Calculated properties

[DFT (PBEsol)] CaTi4P6O24 in R-3, [0001] axis strained uniaxially by +2.25%: strain-induced change in total energy = 1.802 meV per atom, axial stress under uniaxial loading (tensile positive) = 2.051 GPa
[SCAN] Li2SbAsO6 in R-3, R-3 atomic arrangement with 100% mixed pairs: energy relative to the R3 ordering = 1.334 meV per atom